Sr6Lu2Al4O15 (strontium lutetium aluminum oxide) (C2)
functional: r2SCAN meta-GGA
mean Bader charge (Sr): 1.61 e
mean Bader charge (Lu): 2.18 e
mean Bader charge (Al): 2.54 e
mean Bader charge (O): -1.61 e

intermetallic Sr3IrZn2 (Pnma)
functional: r2SCAN meta-GGA
mean Bader charge (Sr): 1.24 e
mean Bader charge (Ir): -1.86 e
mean Bader charge (Zn): -0.93 e

La2Fe2Ga (Immm)
functional: r2SCAN meta-GGA
mean Bader charge (La): 1.11 e
mean Bader charge (Fe): -0.63 e
mean Bader charge (Ga): -0.96 e

Cs2NaPuBr5 (Cmc21)
functional: r2SCAN+U
mean Bader charge (Cs): 0.84 e
mean Bader charge (Na): 0.87 e
mean Bader charge (Pu): 1.51 e
mean Bader charge (Br): -0.81 e

intermetallic Mg2Ag2In (C2/c)
functional: r2SCAN meta-GGA
mean Bader charge (Mg): 1.52 e
mean Bader charge (Ag): -1.08 e
mean Bader charge (In): -0.87 e

Tl2Cu2MnTe4 (thallium copper manganese telluride) (C2/m)
functional: r2SCAN+rVV10
mean Bader charge (Tl): 0.46 e
mean Bader charge (Cu): 0.19 e
mean Bader charge (Mn): 0.95 e
mean Bader charge (Te): -0.57 e

CoPtSb6 (C2/m)
functional: r2SCAN+rVV10
mean Bader charge (Co): -0.18 e
mean Bader charge (Pt): -0.90 e
mean Bader charge (Sb): 0.18 e

CSbY3 (P4/mbm)
functional: r2SCAN meta-GGA
mean Bader charge (Y): 1.54 e
mean Bader charge (C): -2.39 e
mean Bader charge (Sb): -2.21 e

GeLiS3Sc (P2_1/m)
functional: r2SCAN+rVV10
mean Bader charge (Li): 0.90 e
mean Bader charge (Sc): 1.84 e
mean Bader charge (Ge): 0.84 e
mean Bader charge (S): -1.20 e

C16H14N4O3S (P-1)
functional: r2SCAN+rVV10
mean Bader charge (C): 0.19 e
mean Bader charge (H): 0.11 e
mean Bader charge (O): -0.73 e
mean Bader charge (N): -0.62 e
mean Bader charge (S): 0.12 e

CaNb4O11 (calcium niobium oxide) (P6_322)
functional: r2SCAN meta-GGA
mean Bader charge (Ca): 1.67 e
mean Bader charge (Nb): 2.92 e
mean Bader charge (O): -1.21 e

intermetallic WRh2Cu (Pmmn)
functional: r2SCAN meta-GGA
mean Bader charge (W): 1.05 e
mean Bader charge (Rh): -0.53 e
mean Bader charge (Cu): 0.01 e

NiSnOS (P-1)
functional: r2SCAN meta-GGA
mean Bader charge (Ni): 0.89 e
mean Bader charge (Sn): 1.30 e
mean Bader charge (O): -1.26 e
mean Bader charge (S): -0.93 e

ZrPt3Si2 (zirconium platinum silicide) (C2/m)
functional: r2SCAN meta-GGA
mean Bader charge (Zr): 1.84 e
mean Bader charge (Pt): -1.36 e
mean Bader charge (Si): 1.12 e

AuGeSe3 (C2/m)
functional: r2SCAN+rVV10
mean Bader charge (Au): 0.15 e
mean Bader charge (Ge): 0.94 e
mean Bader charge (Se): -0.36 e

intermetallic V5CrRu2 (I4/mmm)
functional: r2SCAN meta-GGA
mean Bader charge (V): 0.59 e
mean Bader charge (Cr): -0.44 e
mean Bader charge (Ru): -1.26 e

Ba3CaPt2O9 (C2/c)
functional: r2SCAN meta-GGA
mean Bader charge (Ba): 1.62 e
mean Bader charge (Ca): 1.56 e
mean Bader charge (Pt): 1.73 e
mean Bader charge (O): -1.10 e

WMo2Se6 (tungsten molybdenum selenide) (P-6m2)
functional: r2SCAN+rVV10
mean Bader charge (W): 1.17 e
mean Bader charge (Mo): 1.06 e
mean Bader charge (Se): -0.55 e

Sc5NiRh4 (P4/mmm)
functional: r2SCAN meta-GGA
mean Bader charge (Sc): 1.56 e
mean Bader charge (Ni): -1.42 e
mean Bader charge (Rh): -1.59 e

KAu3Si2 (potassium gold silicide) (C2/m)
functional: r2SCAN meta-GGA
mean Bader charge (K): 0.81 e
mean Bader charge (Au): -0.82 e
mean Bader charge (Si): 0.83 e

AsCeN2Pa (I4mm)
functional: r2SCAN meta-GGA
mean Bader charge (Ce): 1.93 e
mean Bader charge (Pa): 2.39 e
mean Bader charge (As): -1.36 e
mean Bader charge (N): -1.48 e

SrLaPd2Ge4 (strontium lanthanum palladium germanide) (Amm2)
functional: r2SCAN meta-GGA
mean Bader charge (Sr): 1.40 e
mean Bader charge (La): 1.57 e
mean Bader charge (Pd): -0.82 e
mean Bader charge (Ge): -0.33 e

SrPtSnGe2 (I4mm)
functional: r2SCAN meta-GGA
mean Bader charge (Sr): 1.43 e
mean Bader charge (Pt): -1.19 e
mean Bader charge (Sn): -0.06 e
mean Bader charge (Ge): -0.09 e

VOF2 (vanadium oxydifluoride) (P1)
functional: r2SCAN+U
mean Bader charge (V): 2.29 e
mean Bader charge (O): -0.88 e
mean Bader charge (F): -0.71 e